Calculated properties

## X1-La2SiO5, at 600 K
r2SCAN meta-GGA results
lattice thermal conductivity along the a axis: 1.5 W m-1 K-1
lattice thermal conductivity along the b axis: 1.4 W m-1 K-1
κL,c: 1.1 W m-1 K-1

## Aurivillius-phase PbBi2Nb2O9 (space group Cmc2_1, No. 36), at 300 K
r2SCAN meta-GGA results
phonon thermal conductivity (κph): 1.3 W m-1 K-1
kL (no isotope scattering): 1.3 W m-1 K-1
phonon thermal conductivity κph in grains of size 100 nm: 1.3 W m-1 K-1
lattice thermal diffusivity (D_lat): 0.55 mm²/s
isochoric heat capacity Cv: 2.39 MJ/(m³ K)
heat-capacity-weighted anharmonic linewidth (% of frequency): 6.7

## O5 Sc2 Ti1 (space group Cmc2_1, No. 36), at 300 K
r2SCAN meta-GGA results
lattice thermal conductivity along the a axis: 9.5 W m-1 K-1
lattice thermal conductivity along the b axis: 7.7 W m-1 K-1
κL,c: 9.3 W m-1 K-1

## As1 Na1 Zn1 (space group P4/nmm, No. 129), at 300 K
r2SCAN meta-GGA results
phonon thermal conductivity (κph): 2.6 W m-1 K-1
kL (no isotope scattering): 2.7 W m-1 K-1
phonon thermal conductivity κph in grains of size 100 nm: 2.2 W m-1 K-1
lattice thermal diffusivity (D_lat): 1.3 mm²/s
isochoric heat capacity Cv: 1.97 MJ/(m³ K)
heat-capacity-weighted anharmonic linewidth (% of frequency): 2.7

## Hf1 Nd2 S5 (space group Pnma, No. 62), at 300 K
r2SCAN meta-GGA results
phonon thermal conductivity (κph): 3.0 W m-1 K-1
kL (no isotope scattering): 3.0 W m-1 K-1
phonon thermal conductivity κph in grains of size 100 nm: 2.0 W m-1 K-1
lattice thermal diffusivity (D_lat): 1.7 mm²/s
isochoric heat capacity Cv: 1.78 MJ/(m³ K)
heat-capacity-weighted anharmonic linewidth (% of frequency): 1.9

## ordered Mg0.5Zn0.5O (space group Pmc2_1, No. 26), at 600 K
r2SCAN meta-GGA results
lattice thermal conductivity along the a axis: 17 W m-1 K-1
lattice thermal conductivity along the b axis: 12 W m-1 K-1
κL,c: 14 W m-1 K-1

## O12 Te1 Tl6 (space group R-3, No. 148), at 600 K
r2SCAN meta-GGA results
lattice thermal conductivity along the a axis: 1.7 W m-1 K-1
lattice thermal conductivity along the b axis: 1.7 W m-1 K-1
κL,c: 1.6 W m-1 K-1

## La2 S4 Zn1 (space group Pnma, No. 62), at 300 K
r2SCAN+rVV10 results
phonon thermal conductivity (κph): 2.2 W m-1 K-1
kL (no isotope scattering): 2.2 W m-1 K-1
phonon thermal conductivity κph in grains of size 100 nm: 1.4 W m-1 K-1
lattice thermal diffusivity (D_lat): 1.5 mm²/s
isochoric heat capacity Cv: 1.42 MJ/(m³ K)
heat-capacity-weighted anharmonic linewidth (% of frequency): 2.3